First-principles data

We ran PBEsol on rhombohedral SrLaTeSe (space group #160) and found that its formation energy from the elements is -1.81 eV atom⁻¹.
We ran r2SCAN+D3(BJ) on a 2D sheet of monoclinic WMoS<sub>3</sub>Te (space group #6) (1-layer) and found that its formation energy from the elements is -0.71 eV atom⁻¹.
When tetragonal La<sub>2</sub>Os<sub>4</sub>GaCu<sub>3</sub>C<sub>2</sub> (space group #107) is calculated with PBEsol, the formation energy from the elements is -0.09 eV atom⁻¹.
When a sheet of LaFI2 (space group P63/mmc) (1 layer) is calculated with rVV10 (remark: doubtful: it includes the strain energy of another functional's geometry), the formation energy from the elements is -2.70 eV atom⁻¹.
We ran r2SCAN on AlB2-type ThSi<sub>2</sub> and found that its formation energy from the elements is -0.63 eV atom⁻¹. As measured, it has a formation enthalpy of -174.1 kJ/mol, or -0.6015 eV/atom (hexagonal, 298 K).
We ran rVV10 on Hf3TiBr10I2 (space group Cm) (remark: doubtful) and found that its formation energy from the elements is -1.52 eV atom⁻¹.
When TiVNi2SiGe3 (space group C2/m) is calculated with MACE-MPA-0 (machine-learned potential), the formation energy from the elements is -0.30 eV atom⁻¹.
When trigonal RbLiTeCl<sub>6</sub> (space group #149) is calculated with PET-OMat-S (machine-learned potential), the formation energy from the elements is -1.40 eV atom⁻¹.
When tetragonal LaIr<sub>2</sub>Al<sub>2</sub> (space group #129) is calculated with optB88-vdW (remark: doubtful: it includes the strain energy of another functional's geometry), the formation energy from the elements is -0.90 eV atom⁻¹.
When tetragonal La<sub>2</sub>Y<sub>6</sub>Ag<sub>3</sub>Au (space group #107) is calculated with MACE-MPA-0 (machine-learned potential), the formation energy from the elements is -0.30 eV atom⁻¹.
We ran r2SCAN on ReSeTe (space group F-43m) and found that its formation energy from the elements is -0.31 eV atom⁻¹.
We ran HSE06 on orthorhombic MnFeCo<sub>4</sub>Ni<sub>4</sub> (space group #25) (remark: doubtful: it relaxed to a cell whose proportions differ from the given one's by over 8%) and found that its formation energy from the elements is -0.08 eV atom⁻¹.
We ran LDA on tetragonal ZrBi (space group #129) (remark: doubtful: it includes the strain energy of another functional's geometry) and found that its formation energy from the elements is -0.42 eV atom⁻¹.
We ran rVV10 on orthorhombic ordered Mg<sub>0.5</sub>Cd<sub>0.5</sub>O (space group #59) (remark: doubtful: it includes the strain energy of another functional's geometry) and found that its formation energy from the elements is -1.99 eV atom⁻¹.
When monoclinic Na<sub>2</sub>LaYTe<sub>4</sub> (space group #10) is calculated with PET-OMat-S (machine-learned potential), the formation energy from the elements is -1.37 eV atom⁻¹.
We ran r2SCAN+D3(BJ)-ATM on cubic Y<sub>6</sub>In<sub>2</sub>N (space group #225) and found that its formation energy from the elements is -0.80 eV atom⁻¹.
When triclinic CdGa<sub>2</sub>Se<sub>2</sub>Te<sub>2</sub> (space group #1) is calculated with MACE-MPA-0+D3(BJ) (machine-learned potential), the formation energy from the elements is -0.47 eV atom⁻¹.
We ran PBEsol on monoclinic Ag<sub>10</sub>Cu<sub>3</sub>Au (space group #6) and found that its formation energy from the elements is 0.03 eV atom⁻¹.
When orthorhombic PbO<sub>2</sub> (space group #58) is calculated with SCAN+rVV10 (remark: doubtful: it includes the strain energy of another functional's geometry), the formation energy from the elements is -0.97 eV atom⁻¹. As measured, PbO2 (plattnerite, P42/mnm) has a formation enthalpy of -277.4 kJ/mol (298.15 K).
When monoclinic PbCd<sub>2</sub>Se<sub>3</sub> (space group #15) is calculated with PBEsol, the formation energy from the elements is -0.49 eV atom⁻¹.
When cubic LiTaRuSi (space group #216) is calculated with r2SCAN, the formation energy from the elements is -0.54 eV atom⁻¹.
We ran PBEsol on monoclinic In<sub>3</sub>Ga<sub>5</sub>Al<sub>2</sub>P<sub>6</sub>As<sub>4</sub> (space group #5) (remark: doubtful: it relaxed to a cell whose proportions differ from the given one's by over 8%) and found that its formation energy from the elements is -0.32 eV atom⁻¹.
We ran r2SCAN on orthorhombic Sr<sub>5</sub>CaNi<sub>3</sub>Si<sub>9</sub> (space group #38) and found that its formation energy from the elements is -0.53 eV atom⁻¹.
We ran PBEsol on tetragonal SrZrO3 (space group I4/mcm) and found that its formation energy from the elements is -3.41 eV atom⁻¹. In the lab, SrZrO3 (Pnma) shows a formation enthalpy of -1767.3 kJ/mol (298 K).
We ran SevenNet-0 (machine-learned potential) on VPd2Cu (space group P4/mmm) and found that its formation energy from the elements is -0.15 eV atom⁻¹.
When rhombohedral Nb<sub>2</sub>CrMo<sub>3</sub> (space group #166) is calculated with optB88-vdW (remark: doubtful: it includes the strain energy of another functional's geometry), the formation energy from the elements is 0.09 eV atom⁻¹.
When tetragonal Sr<sub>2</sub>AgSbO<sub>6</sub> (space group #87) is calculated with PBEsol, the formation energy from the elements is -1.79 eV atom⁻¹.
We ran rev-vdW-DF2 on Hf3Pt2Se10 (space group C2/m) and found that its formation energy from the elements is -0.93 eV atom⁻¹.
We ran PBEsol on orthorhombic MgNiO<sub>3</sub> (space group #62) and found that its formation energy from the elements is -1.50 eV atom⁻¹.
We ran LDA on monoclinic Hf<sub>7</sub>ZrSi<sub>2</sub>C<sub>4</sub> (space group #8) (remark: doubtful: it includes the strain energy of another functional's geometry) and found that its formation energy from the elements is -0.88 eV atom⁻¹.
We ran r2SCAN on cubic Ti<sub>4</sub>Fe<sub>3</sub>RuAl<sub>8</sub> (space group #215) and found that its formation energy from the elements is -0.38 eV atom⁻¹.
We ran r2SCAN+D3(BJ)-ATM+SOC on rhombohedral Mg<sub>4</sub>Ag<sub>3</sub>Sn (space group #166) (remark: doubtful: it includes the strain energy of another functional's geometry) and found that its formation energy from the elements is -0.17 eV atom⁻¹.